Calculated properties

DFT (r2SCAN) gives CdZnO2 (P-4m2) (-0.5% biaxial strain in the (100) plane) a V/N of 13.8 A^3/atom.

PET-OMAD-S+D3(BJ) (machine-learned potential) gives trigonal ordered In0.75Ga0.25Te (P3m1, No. 156) (-2% equibiaxial strain in (0001)) a V/N of 30.5 A^3/atom.